Computed values

According to RPBE on rescaled r²SCAN geometries, an isolated [001] nanowire with a diameter of 0.63 nm, made of Pt2Si [I4/mmm] (Pt8Si4 per period, 12 atoms in total) (remark: this method missed its lab check on elements' work functions) has a work function Φ of 4.89 eV.
According to BEEF-vdW on rev-vdW-DF2 geometries, an ordered monolayer of the aminosilane C16H37NSi (O-H* + R-SiMe2(NMe2) → O-SiMe2R* + HNMe2, R = dodecyl) on hydroxylated monoclinic HfO2(-111), with 2.3 terminal OH and 2.3 bridging OH per nm² (2.29 molecules per nm², 1 per cell) (remark: not checked against measurements) has a grafting energy per molecule from the vapour onto the ungrafted surface (favourable when negative) of -1.62 eV.
According to RPBE, Cu diffusion along the coincidence interface of Ru(0001) with O-terminated α-quartz SiO2(0001) (matched at 13:4 surface cells, rotated by 13.9°, SiO2 strained by -0.9% and -0.9%) (remark: the same calculation in r2SCAN missed its lab check; an idealized interface) has an energy of substitutional Cu relative to the lowest-energy Cu configuration there of 0.00 eV, an energy of the Cu–vacancy complex on Ru sites above the most stable Cu configuration there of 0.22 eV and a Cu interstitial(cy) energy relative to the Cu ground-state configuration there of 0.51 eV.
At the RPBE level, interstitial B at the Σ3 (111)[1-10] symmetric tilt grain boundary in fluorite NiSi2 (one solute atom per 0.88 nm²) (remark: not checked against measurements; on the faces it's nearly two separate defects) shows a Rice-Wang strengthening energy per solute atom (positive = strengthening, negative = embrittling), solute in its most stable site on either fracture surface of 1.02 eV.
At the LAK with a full core hole on r²SCAN geometries level, an O atom (neighbours Ga at 1.84 Å (which has 4 O), Zn at 2.11 Å (5 O), In at 2.18 Å (6 O), In at 2.20 Å (6 O)) in amorphous multicomponent oxide with In, Ga and Zn cations in a mole ratio of 3:2:1 (pristine structure from quench run 5, 1 eV line broadening, absolute energy scale set by the measured peak of ZnO) (remark: not checked against measurements; a learned potential made the glass) shows an O K-edge absorption cross section at the 1st of 2 peaks of 1.09 Mb and a cross section at the 2nd of 2 maxima in the O K-edge NEXAFS of 0.56 Mb.
At the r²SCAN level, an In atom (bonded to 6 O; 3.57 Å from the defect) at interstitial H (charge +1; as a hydroxyl; nearest metals Ga at 2.3 Å, Ga at 2.4 Å, Ga at 2.7 Å, Ga at 2.8 Å and In at 2.9 Å) in amorphous In-Ga oxide (In:Ga = 1:1) (remark: not checked against measurements; a learned potential made the glass; without the cell's charged background, about 0.2 eV higher per unit of positive charge; with the core hole its sign may differ) shows an In 1s BE shift (initial state only) vs. mean In BE of the defect-free film of -0.36 eV and an initial-state In 1s core-level binding energy shift relative to the same atom in the defect-free structure of 0.02 eV.
According to r²SCAN+rVV10, originally adsorbate-free Ge(100) with buckled dimer rows in p(2×2) order, with 6.3 HCl nm⁻² added by adsorption (cell area 1.28 nm²) (remark: a rebuilt layer, which a real surface needn't reach) has a mean net atomic charge (Bader) before modification, surface Ge that gains 1 added H neighbors of -0.06 e, an average Bader charge on surface Ge atoms with 1 added H, after surface modification of 0.32 e, a d_bb(Ge–Ge), mean over intact back bonds, before modification, surface Ge bonded to 1 added H of 2.501 Å and a final mean length of surviving Ge–Ge back bonds at surface Ge coordinated by 1 added H of 2.438 Å.
According to HSE06 on r²SCAN geometries, an O atom (bonded to 1 In and 3 Zn; 2.82 Å from the defect) at interstitial H (charge -1; as H on metal; nearest metals In at 1.8 Å, In at 2.0 Å, Zn at 2.9 Å, Zn at 3.1 Å and In at 3.4 Å) in amorphous ternary oxide containing indium and zinc in a mole ratio of 2 to 1 (remark: such values missed their lab check; a learned potential made the glass; usually not the lowest form at this charge) has a C_Q(¹⁷O) of 1.83 MHz.
According to rev-vdW-DF2, chd adsorbed on Ir(111) precovered with 6.8 Cl per nm² (1.03 nm² cell, chd: 1,3-cyclohexadiene) has an adsorbate net charge from Bader charge analysis of 0.03 e, a Δφ on adsorption of -0.33 eV and a highest harmonic wavenumber of the adsorbate of 3052 cm^-1.
According to PBEsol on HSE06 geometries, a pair made of nitrogen substituting for phosphorus and sulfur substituting for phosphorus in GaP (charge 0, spin 1/2, about Cs symmetry, nucleus: Ga with 1 N at 2.03 Å and 3 P at 2.39 to 2.42 Å, 3.28 Å from the atom with the most spin, mean of 2 alike) (remark: this charge is never the stable one; rough, as it's sensitive to the k-mesh; the isotropic part lacks core polarization) has a gallium-69 contact hyperfine constant of 102 MHz and a b(⁶⁹Ga) (axial hf term, A∥ = a + 2b) of 3.90 MHz.
At the transition-state theory with Eckart tunneling on ωB97M-V//ωB97X-D3(BJ) level, the gas-phase protolysis MoCl4 + H2O2 → Mo(OOH)Cl3 + HCl (remark: this method missed its lab check on rates) shows a log₁₀ of the second-order rate constant (cm³ molecule⁻¹ s⁻¹) in the infinite-pressure limit at 100 °C of -15.0, a log₁₀ of the second-order rate constant (cm³ molecule⁻¹ s⁻¹) in the infinite-pressure limit at 200 °C of -14.8, a log₁₀ of the second-order rate constant (cm³ molecule⁻¹ s⁻¹) in the infinite-pressure limit at 300 °C of -14.6 and a log₁₀ of the second-order rate constant (cm³ molecule⁻¹ s⁻¹) in the infinite-pressure limit at 400 °C of -14.4.
According to PBEsol on HSE06 geometries, copper substituting for hafnium in zircon-type HfSiO4 (charge state -1, spin S = 1, roughly C2v local symmetry) has a summed spin population Σρ(Cu) of 0.94 electrons, a summed spin population Σρ(Hf) of 0.01 electrons, a summed spin population Σρ(O) of 1.03 electrons and a summed spin population Σρ(Si) of 0.02 electrons.
At the HISS level, interstitial B atom in the vicinity of the SiO2/Si3N4 interface (1.1 Å into the amorphous Si3N4 from interface 2, bonded to 1 N + 2 O at charge +3, bonded to 1 N + 1 O + 1 Si at charge -1, Fermi level at the VBM of amorphous Si3N4, against α-rhombohedral B) (remark: one site in one model; not checked against measurements) shows an E^f (q = +1) of -0.15 eV.
According to PBEsol on HSE06 geometries, a pair made of a gallium antisite on the arsenic site and tellurium substituting for arsenic in GaAs (charge 0, spin 1/2, about Cs symmetry, nucleus: Ga with 4 Ga at 2.38 to 2.56 Å, part of the defect and with the most spin) has a spin density integrated over the atom's Voronoi cell of 0.191 electrons.
At the HSE06 ΔSCF level, a Ga atom (bonded to 1 H at 1.75 Å and 3 O at 1.79 to 1.83 Å; bonded to the added H; 0.5 Å into the β-Ga2O3 from the interface) at an O vacancy with added 2 H (charge +2; 2.4 Å into the β-Ga2O3 from the interface) in a stack of amorphous Al2O3 layer on beta-Ga2O3(-201) (remark: atoms' shifts narrowly missed their lab check; one small model of the interface; the glass has partly ordered) shows a change in the same atom's Ga 2p binding energy on introducing the defect of 1.01 eV.
At the harmonic transition-state theory on r²SCAN+rVV10//rev-vdW-DF2 level, the reaction H2* + Cl* → HCl* + H* on Al/Cu-terminated η2-CuAl(001) (axes b < c < a) (remark: the same calculation in rev-vdW-DF2 missed its lab check on barriers) shows a common logarithm of the rate constant of the forward reaction in s⁻¹ per site, at 200 °C and unit coverages of -8.0, a common logarithm of the rate constant of the forward reaction in s⁻¹ per site, at 300 °C and unit coverages of -4.7, a common logarithm of the rate constant of the forward reaction in s⁻¹ per site, at 400 °C and unit coverages of -2.4 and a log10 of the backward rate constant in site⁻¹ s⁻¹ at 300 °C and unit coverages of 9.0.